At the DFT (PBEsol) level, the Mo4Cr(110) surface (I4/m, tetragonal) (14.6-Å-thick slab) shows a density of states within about 0.2 eV of the Fermi level of 0.809 states/eV per atom.